{"compound": "surface step CH3C(C)C(CH2)CH2* + O* → CH3C(C)C(CH)CH2* + OH* on the (10-15) face of ruthenium", "method": "harmonic transition-state theory on optB88-vdW//rev-vdW-DF2", "remark": "the same calculation in rev-vdW-DF2 missed its lab check on barriers; a much lower path may exist", "log10 of the forward rate constant in s⁻¹ (200 °C, per site at unit coverages)": -7.1, "log10 of the forward rate constant in s⁻¹ (300 °C, per site at unit coverages)": -3.6, "log10 of the forward rate constant in s⁻¹ (400 °C, per site at unit coverages)": -1.1, "log10 of the backward rate constant in s⁻¹ (300 °C, per site at unit coverages)": 2.1}
{"compound": "reaction MoH(EtCp)2* → Mo(EtCp)2* + H* on Mo(110)", "method": "harmonic transition-state theory on r²SCAN+rVV10//rev-vdW-DF2", "remark": "the same calculation in rev-vdW-DF2 missed its lab check on barriers", "log10 of the forward rate constant in s⁻¹ (200 °C)": 11.9, "log10 of the forward rate constant in s⁻¹ (300 °C)": 12.1, "log10 of the forward rate constant in s⁻¹ (400 °C)": 12.3, "log10 of the backward rate constant in s⁻¹ (300 °C, per site at unit coverages)": 9.5}